First-principles data

When CH₃C(CH₂)CH₃* → CH₃C(CH)CH₃* + H* on Al/Co-terminated CoAl(110) is calculated with r2SCAN+rVV10//rev-vdW-DF2 (remark: not checked against measurements; the slab's lower magnetic state isn't used), the reaction energy (each species adsorbed separately) is -0.20 eV.

We ran DFT (PBEsol) on a single layer of In₂S₃ adopting an α-In₂Se₃-type lattice (biaxially strained by +1%, initialized in a polar state and then relaxed, six-coordinate metal layer above the four-coordinate one) (remark: not checked against measurements) and found that its valence band maximum relative to the vacuum above is -7.065 eV and its conduction band minimum relative to the vacuum above is -5.926 eV.

When an intermediate of the gas-phase ligand exchange HfCl4 + Al(C2H5)3 → Hf(C2H5)Cl3 + Al(C2H5)2Cl (singlet, with both the old and the new bonds) is calculated with ωB97X-D3(BJ), the entropy at 298 K and 1 bar relative to the separated reactants is -195.6 J/(mol K), the Hf-Al distance (additional bond between the two reactants) is 2.74 Å, the Hf-Al Mayer bond order (additional bond between the two reactants) is 0.17, the Hf-C distance (additional bond between the two reactants) is 2.59 Å, the Hf-C Mayer bond order (additional bond between the two reactants) is 0.38 and the total Hirshfeld charge on the first reactant's atoms is -0.15 e.

When the reaction [C4H12NSi]* + Ru(tmm)(CO)3 → [C4H12NSi]Ru(tmm)(CO)2* + CO (Ru(tmm)(CO)3 = tricarbonyl(trimethylenemethane)ruthenium) at a full inhibitor layer of bis(dimethylamino)dimethylsilane (bound by SiMe2(NMe2)2 + H* → SiC4H12N* + C2H7N; 2.0 per nm²) on (0001) surface of β-Si₃N₄ with 6.0 OH and 6.0 NH groups per square nanometre (surface cell area 1.50 nm², p = 10 Pa) is calculated with transition-state theory on optB88-vdW//r2SCAN+rVV10 (remark: not checked against measurements; an unconfirmed saddle; the slab has a lower form; with estimated vibrations), the Arrhenius activation energy of the reaction from the adsorbed state (250 °C) is 1.77 eV, the log10 of the rate constant of the reaction from the adsorbed state in s⁻¹ (250 °C) is -4.2, the log10 of the reverse rate constant in s⁻¹ (250 °C) is 6.1 and the log10 of the reaction probability per collision (250 °C) is -17.4.

We ran rev-vdW-DF2 with HSE06 band edges on As on O's site in Dy2O3 [Ia-3] (with the pure elements as reservoirs) (remark: the guest's 4f shell is frozen; not checked against measurements) and found that its formation energy with Fermi level in mid gap is 7.17 eV and its most stable charge with Fermi level in mid gap is 1 e.

We ran r2SCAN+rVV10 on r2SCAN geometries on an extra Li atom in phosphosilicate glass with one P to eight Si (EF = Eg/2 above the VBM) (remark: not checked against measurements; the glass is a bond-switching model) and found that its most stable charge state is 1 e.

We ran ωB97M-V without VV10//ωB97X-D3(BJ) on gaseous AsHF2 (name: difluoroarsine) and found that its dipole moment is 2.51 D.

We ran dielectric-dependent range-separated hybrid r2SCAN on Mo on Zr's site in free-standing monolayer 1T-ZrSe2 and found that its most stable charge with Fermi level in mid gap is -1 e, its highest stable charge is 1 e and its lowest stable charge is -1 e.

When the reaction Hf(NMe2)4 → Hf(NMe2)3* + NMe2* (Hf(NMe2)4 = tetrakis(dimethylamido)hafnium) at a full inhibitor layer of butylamine (bound by BuNH2 → C4H10N* + ½ H2; 6.1 per nm²), less one molecule per cell, on clean W(110) (surface cell area 1.48 nm², p = 10 Pa) is calculated with transition-state theory on rev-vdW-DF2//r2SCAN+rVV10 (remark: not checked against measurements; from a constrained structure, not a true saddle; with estimated vibrations), the log10 of the rate constant of the reaction from the adsorbed state in s⁻¹ (250 °C) is -56.6.

We ran harmonic transition-state theory on rev-vdW-DF2 on the reaction CH2CCHCCH* → CH2CCHCC* + H* on Al/Ni-terminated NiAl(110) (remark: this method missed its lab check on barriers) and found that its log10 of the forward rate constant in s⁻¹ (200 °C) is 4.5, its log10 of the forward rate constant in s⁻¹ (300 °C) is 6.0, its log10 of the forward rate constant in s⁻¹ (400 °C) is 7.1, its log10 of the backward rate constant in s⁻¹ (300 °C, per site at unit coverages) is 6.6 and its log10 of the reaction probability per collision from the gas (300 °C) is 0.0.

We ran ωB97X-D3(BJ) on gaseous Fe(dmbd)⁻ (sextet, anion of: (2,3-dimethylbutadiene)iron) (remark: a ground state's spin is unsure; the ion may have a lower form) and found that its zero-point energy is 3.815 eV.

When the aqueous-phase conversion of [CrCl₅(H₂O)]²⁻ to [CrCl₆]³⁻ by uptake of Cl⁻ and loss of H₂O is calculated with ωB97M-V/C-PCM//B3LYP-D4 with no outer waters (remark: the same calculation in ωB97M-V/SMD missed its lab check), the log10 of the binding constant at 25 °C is -2.8.

We ran HSE06-D3(BJ)//r2SCAN+rVV10 on the reaction RuCp2 → Ru(C5H5)* + C5H5* (RuCp2 = bis(cyclopentadienyl)ruthenium) on hydroxylated (-111) surface of monoclinic ZrO₂, with 4.5 bridging OH groups per nm² (in-plane cell area 1.33 nm²) (remark: r2SCAN+rVV10 missed its lab check on barriers; the saddle may be that of another motion) and found that its activation barrier (from the adsorbed state) is 2.29 eV and its transition-state energy (relative to the separated reactants) is 1.22 eV.

We ran RPBE//r2SCAN+rVV10 on the etch step SF4(g) → F (on 2 Sr) + F (on 3 Sr and 1 Ti) + SF2 (on 2 O and 2 Sr) (SF4 breaking its S-F bond) on bare tetragonal SrTiO3(001), SrO-ended (1.21 nm² cell) (remark: not checked against measurements; the path starts from an adduct; the saddle covers only a later part of the step; the saddle covers only part of the step) and found that its reverse barrier is 2.01 eV.

When *SiI₂CH₃ → *CH₃ + *SiI₂ on the Si-terminated (10-12) facet of TaSi₂ is calculated with rev-vdW-DF2 (remark: this method missed its lab check), the activation barrier from the adsorbed reactant is 1.07 eV.

We ran DFT (r2SCAN) on an In atom (bonded to 6 O at 2.07 to 2.26 Å) in amorphous oxide with a metal composition of In:Ga:Zn = 5:1:3 (defect-free quenched configuration #2) (remark: such values missed their lab check, which had only other elements; a learned potential made the glass) and found that its quadrupole coupling C_Q of ¹¹⁵In is -211 MHz and its field-gradient asymmetry η is 0.43.